formula & space group & case & experiment & method & remark & result \\
\hline
GdOF & R-3m & - & - & DFT-PBEsol & - & magnetic moment per atom 2.3 μ_B/atom \\
3C-SiC & F-43m & +1% biaxial strain in the (001) plane & unstrained SiC (cubic, F-43m): smallest direct gap 6.0 eV (300 K) & SCAN & - & calculated Eg^dir 5.013 eV \\
HfZrSn2Se8 & - & freestanding sheet, -2.4% in-plane uniaxial strain perpendicular to the shortest lattice vector & - & DFT-PBEsol & without LO-TO splitting & maximum zone-center phonon frequency (no LO-TO splitting) 246 cm^-1 \\
LiNbS3 & R3c, No. 161 & +0.5% biaxial strain parallel to (0001) & - & PET-OMAD-S (machine-learned potential) & - & cell volume per atom 19 Å³ per atom \\